solid Ga(C7H11N2)(Me)2 (C7H11N2 has SMILES CN(C)Cc1ccc[n-]1) (hypothetical molecular crystal isostructural with its aluminum counterpart, space group P21/c, 4 formula units per primitive cell) was studied in rev-vdW-DF2, where its average Ga-N bond distance equals 2.049 Å, its average Ga-C bond distance equals 1.976 Å, its min. intermol. C-H dist. equals 2.67 Å, its shortest intermolecular d(H···H) equals 2.21 Å, its shortest intermolecular d(C···C) equals 3.35 Å and its min. intermol. Ga-C dist. equals 3.86 Å. solid Ga(C5H13N3)H3 (C5H13N3 has SMILES CN(C)C(=N)N(C)C) (molecular crystal, space group P21/c, 4 formula units per primitive cell) was studied in rev-vdW-DF2, where its average Ga-N bond distance equals 2.002 Å, its shortest intermolecular d(H···H) equals 1.84 Å, its min. intermol. C-H dist. equals 2.86 Å, its shortest intermolecular d(C···C) equals 3.47 Å and its min. intermol. Ga-C dist. equals 3.82 Å. solid Ga2(C8H15N2)2(Me)4 (C8H15N2 has SMILES CC(C)(C)N=C1CCC[N-]1) (hypothetical molecular crystal isostructural with its aluminum counterpart, space group P21/c, 4 formula units per primitive cell) was studied in rev-vdW-DF2, where its average Ga-N bond distance equals 2.015 Å, its average Ga-C bond distance equals 1.995 Å, its min. intermol. C-H dist. equals 2.64 Å, its shortest intermolecular d(H···H) equals 2.19 Å and its shortest intermolecular d(C···C) equals 3.55 Å. Within rev-vdW-DF2, solid Ga(hmds)2(C7H13N)H (C7H13N has SMILES C1CN2CCC1CC2) (molecular crystal, SG P-1, 2 f.u./primitive cell) is found to have an average Ga-N bond distance of 1.994 Å, a shortest intermolecular d(H···H) of 2.08 Å, a min. intermol. C-H dist. of 2.77 Å and a shortest intermolecular d(C···C) of 3.58 Å. solid Ga2(NEt2)2H4 (hypothetical molecular crystal isostructural with its aluminum counterpart, space group P21/c, 2 formula units per primitive cell) was studied in rev-vdW-DF2, where its average Ga-N bond distance equals 2.030 Å, its shortest intermolecular d(H···H) equals 2.16 Å, its min. intermol. C-H dist. equals 2.95 Å, its shortest intermolecular d(C···C) equals 3.97 Å and its min. intermol. Ga-C dist. equals 4.14 Å. solid Ga(NMe3)H3 (molecular crystal, space group R3) was studied in rev-vdW-DF2, where its average Ga-N bond distance equals 2.108 Å, its shortest intermolecular d(H···H) equals 2.51 Å, its min. intermol. C-H dist. equals 3.10 Å, its shortest intermolecular d(C···C) equals 3.80 Å and its min. intermol. Ga-C dist. equals 4.22 Å.